Calculated properties

Q: What does r²SCAN+rVV10 give for NaH6TeO6F in R3?
A: The ρ is 3.31 g cm⁻³, the decomposition energy (negative if stable) is -12 meV per atom and the cohesive energy per atom is 3.71 eV/atom.

Task: estimate the hybrid DFT (HSE06) result for Sr₃CaO₄ in Pm3̄m.
Answer: theoretical bandgap 4.86 eV